First-principles data

At the PBEsol on rescaled r2SCAN geometries level, diffusion of interstitial C in ditantalum nitride in P-31m (in its equilibrium configuration C kicks out a host N atom and occupies its site) (remark: not checked against measurements; the lowest interstitial has a host atom off its site, which may take a high barrier to reach; in the undisturbed crystal it would dissolve less, bind to vacancies more strongly and perhaps move faster; reaching this path from the most stable site may cost more) shows an activation energy for migration in the (001) plane neglecting zero-point energy of 3.30 eV and an Em in the (001) plane (incl. r2SCAN ZPE) of 3.26 eV.
According to PBEsol, an isolated Ru adatom at the A-type step (square microfacet) of Ru(0001), with every third edge site occupied by Cu (remark: the same calculation in r2SCAN+rVV10 missed its lab check on barriers; the added element's arrangement is assumed) has a Schwoebel barrier for exchange at the step edge (descent saddle less terrace saddle) of 0.041 eV.
According to transition-state theory on r2SCAN+rVV10, the reaction Si-N + H2S → Si-SH + H-N of one molecule with one Si-N bond in amorphous Si2N2O (at one 1.73 Å bond picked as typical, with the attacked Si bonded to 1 O and 3 N, and the leaving N to 3 Si at angles of 108° and 111° to the bond) (remark: not checked against measurements; a learned potential made the glass; may be several orders of magnitude too high; the attacked bond doesn't fully break; no tunnelling or back reaction) has a log10(k/s⁻¹) at 25 °C, with the molecule already next to the bond of -65.6 and a common logarithm of the rate per bond in s⁻¹ at sorption equilibrium with 1 bar of gas at 25 °C of -75.7.
According to r2SCAN, interstitial Ag in a-SiOₓ with stoichiometry parameter x = 1.5 (charge state q = 0, arithmetic mean over cells) (remark: not checked against measurements; the glass is a bond-switching model; charge or spin leaves the guest in some cells) has a diffusion barrier for 10 Å of travel starting at the global-minimum site of 1.12 eV.
At the r2SCAN level, wurtzite GaN co-doped with Mg (8.33% of cation sites) and Ge (8.33% of cation sites) (zero pressure, single Ga40Mg4Ge4N48 SQS realization, uniform (no nucleation or domain walls) switching through the layered hexagonal structure) (remark: the same calculation in r2SCAN+rVV10 missed its lab check; real films switch at far lower fields) shows an intrinsic coercive field for forward switching, from the steepest slope of the energy path of 40.3 MV/cm and a backward intrinsic coercive field (maximum-slope estimate from the switching path) of 40.3 MV/cm.
At the PBEsol (partly with r2SCAN force constants) + T-matrix and Boltzmann transport level, Ga on C's site in 3C-SiC in F-43m (charge +1, 2 unpaired electrons, no free-carrier scattering, 1e20 defects/cm³) (remark: the same calculation in r2SCAN missed its lab check on dopants that give free carriers; the defect's scattering is probably a little low; leaves out scattering by the defect's spin or reorientation; may not be converged in the phonon mesh; rough, as its electronic state depends on the k-points; sensitive to a small gap between the defect's levels) shows a reduction in lattice thermal conductivity at room temperature of 68 % and an extra thermal resistivity at room temperature of 4.4 m K/kW.
According to optB88-vdW on rev-vdW-DF2 geometries, an ordered monolayer of the alcohol C10H5F17O (R-OH → RO* + H*, R = 1H,1H,2H,2H-perfluorodecyl, H* on a surface anion) on bare α-Al2O3(1-102) (remark: not checked against measurements; a small difference, which magnifies errors) has a reaction energy per additional molecule as coverage goes from 2.05 to 2.74 nm⁻² (negative if favourable) of -2.2 eV and a reaction energy per additional molecule as coverage goes from 2.74 to 3.08 nm⁻² (negative if favourable) of -3.2 eV.
At the RPBE on rescaled r2SCAN geometries level, S trapped at a vacancy of Al in Ru2Al3 in I4/mmm (the lowest of the inequivalent Al sites, S next to 4 Ru and 5 Al, including the vacancy's formation, S taken from H2S with release of H2, removed Al referred to the pure element) (remark: not checked against measurements) shows an energy of solution ΔE_sol (ZPE not included) of 1.12 eV and an impurity solution energy after r2SCAN zero-point correction of 1.05 eV.
According to HSE06, a Mg–O defect pair (Mg_C–O_C) in diamond (carbon) (charge +2, spin 1, about C3v symmetry, nucleus: C with 4 C at 1.53 to 1.54 Å, 3.71 Å from the atom with the most spin, mean of 6 alike) has an A_iso(¹³C) of 2.41 MHz, a b(¹³C) (where A∥ = a + 2b) of 0.83 MHz, a net spin within the atom's Voronoi cell of 0.010 electrons, an atomic s spin population ρs (PAW sphere) of 0.001 electrons and a l = 1 component of the spin population in the atom's PAW sphere of 0.007 electrons.
According to r2SCAN, Os on Al's site in wurtzite AlN in P63mc (net spin 3 μB at charge -2 and 2 μB at charge -3) (remark: such energies were too low in their lab check) has an optical ionization energy (vertical) for electron detrapping from charge -3 of 1.20 eV and a vertical emission energy for radiative hole capture at charge state -3 of 3.71 eV.
According to LAK with a full core hole on r2SCAN geometries, an O atom (neighbours Ga at 1.91 Å (which has 5 O), In at 2.04 Å (5 O), In at 2.07 Å (5 O); 3.92 Å from the defect) at an O vacancy (charge +2; the missing O was bonded to 3 In and 1 Ga; nearest metals Ga at 1.8 Å, In at 2.1 Å, In at 2.1 Å, In at 2.6 Å and Ga at 3.8 Å) in amorphous In-Ga-O with In:Ga = 2:1 (broadened by 1 eV, energy scale aligned to the experimental peak of ZnO) (remark: not checked against measurements; a learned potential made the glass; includes a lasting rearrangement of the glass) has an O K-edge XANES peak height (absolute cross section, peak 1 of 4) of 0.98 Mb, an oxygen K-edge photoabsorption cross section at peak 2 of 4 of 0.76 Mb, a peak absorption cross section σ_peak at the oxygen K edge (3rd peak out of 4) of 0.62 Mb and a photoabsorption cross-section σ at O K-edge peak 4 of 4 of 0.45 Mb.
At the PBEsol level, the band of the C-C stretch of CH bonded to two C and Hf (mixed with the bend of CH bonded to two C and Hf; the higher in wavenumber of 2 such; 4 modes per cell) at the reacting site after the step O-H* + HfCp2Cl2 → O-Hf(C5H5)2Cl* + HCl on hydroxylated m-HfO2(-111) surface (OH coverage: 2.3 nm⁻² terminal, 2.3 nm⁻² bridging) (in-plane cell area of 1.3 nm²) (remark: such values missed their lab check in r2SCAN+rVV10; the product may have lower forms) shows an intensity-weighted mean harmonic frequency of 1377 cm^-1.
According to HSE06, a near-interface V_Si at SiO2/4H-SiC(1-100) (4-fold C-coordinated site in 4H-SiC, 3.8 Å away from interface 2) (remark: one site in one model) has a net magnetic moment (spin only) in charge state -4 of 0.00 Bohr magnetons and a R_min(C-C) across the vacancy (charge -4) of 3.38 angstrom.
At the rev-vdW-DF2 level, the band of the rock of CH3 bonded to In (the 3rd highest in wavenumber of 3 such; 2 modes per cell) at the reacting site after the step InMe3 → InMe2* + Me* on bare Rh(111) (1.0 nm² cell) (remark: such values missed their lab check in r2SCAN+rVV10; the product may have lower forms) shows an intensity-weighted mean harmonic frequency of 618 cm^-1.
At the r2SCAN+rVV10 level, a parallel bilayer of CdI2-type ZnBr2 on ZrS2 midway between AbC AbC and AbC BcA stacking (atomic planes listed from the bottom, A/B/C for anions, layers strained to share one in-plane unit cell) (remark: not checked against measurements) shows a relative energy with respect to AbC AbC stacking of 15.84 meV per unit cell, an interlayer distance between facing atomic planes of 3.273 angstrom and an electrostatic potential of the top vacuum region relative to the bottom one of 80.2 mV.
According to ωB97M-V/SMD//B3LYP-D4, the transition state in the aqueous cleavage of the W-O bond of WO2(OH)-OWO2OH (a cluster model of WO3) by acid hydrolysis with H3O⁺ (1 further explicit water, etchant at 1 mol/L, hydrolysis; at this point: W-O breaks) has a bond order (Wiberg) of the W–O linkage to the departing fragment of 0.10, an IAO net charge q(W) of the central atom of 2.14 e and a charge of the departing O atom in the intrinsic atomic orbital basis of -0.67 e.